Simulation summary

When the transition state of the gas-phase silylation ScCp2Cl + Si2H6 → Sc(SiH3)Cp2 + SiH3Cl (singlet pathway) is calculated with ωB97X-D3(BJ), the Sc-Cl distance (breaking bond) is 2.62 Å, the Sc-Cl Mayer bond order (breaking bond) is 0.46, the Si-Si distance (breaking bond) is 2.58 Å, the Si-Si Mayer bond order (breaking bond) is 0.60, the Sc-Si distance (forming bond) is 2.66 Å and the Sc-Si Mayer bond order (forming bond) is 0.49.